{"formula": "Al2O3 with an amorphous structure", "case": "reaction Al-O + H2 → Al-H + H-O of one molecule with one Al-O bond, at the product geometry, for one 1.78 Å bond chosen as representative, which had 5 O around the attacked Al and 3 Al around the leaving O, at 129° and 136° to the bond", "xc": "r2SCAN+rVV10", "remark": "a learned potential made the glass; other bonds change too; the attacked bond doesn't fully break", "distance between the attacked Al and the leaving O [Å]": 1.88, "Al–H distance (attacked atom to the molecule's attacking atom) [Å]": 1.67, "H(attacking)–H(transferred) distance [Å]": 3.18, "internuclear distance r from the migrating H to the leaving-group O [Å]": 1.04}